Simulation summary

Mn on Hf's site in monoclinic HfO2 (space group P21/c) (charge 0, spin 3/2, about C1 symmetry) was studied in r2SCAN on HSE06 geometries, where its sum of Hf atomic spin populations equals 0.03 electrons, its sum of Mn atomic spin populations equals 2.94 electrons and its sum of O atomic spin populations equals 0.04 electrons.